Formula, Symmetry, Method, Log moment slope with log volume, Hydrostatic bulk modulus [GPa]
hexagonal CrSnO2 (chromium tin oxide), "P63/mmc, hexagonal", r2SCAN+U, 0.24, 148
cubic intermetallic TiFeRuIr, "F-43m, cubic", DFT (r2SCAN), 0.36, 240